{"compound": "TaSn2ScO6", "space_group": "Amm2, No. 38", "method": "GGA-PBEsol", "lowest optical-branch frequency at the BZ center (negative for an imaginary mode) [1/cm]": 63.06, "average high-frequency dielectric constant": 6.164, "lattice thermal conductivity at 300 K, averaged over x, y and z [W/mK]": 2.014, "Tr(κL)/3 at 300 K with zero isotopic mass variance [W/mK]": 2.023, "n_avg (long-wavelength limit, mean over directions)": 2.483}
{"compound": "GaZrCa", "space_group": "P4/nmm, No. 129", "method": "GGA-PBEsol", "lowest optical-branch frequency at the BZ center (negative for an imaginary mode) [1/cm]": 108.6, "basal-plane ρe-ph at 300 K [μΩ·cm]": 37.84, "phonon contribution to the c-axis resistivity at 300 K [μΩ·cm]": 247.8, "electron-phonon coupling constant λ": 0.443, "electronic MFP λe (T = 300 K) [nm]": 3.737}
{"compound": "ordered Sn0.5Si0.5O2", "space_group": "Pmmm, No. 47", "method": "rigid-ion Morse (force field)", "lowest optical-branch frequency at the BZ center (negative for an imaginary mode) [1/cm]": -255.7}
{"compound": "VHfSi2C4", "space_group": "P3m1, No. 156", "method": "SevenNet-0 (machine-learned potential)", "lowest optical-branch frequency at the BZ center (negative for an imaginary mode) [1/cm]": 73.12}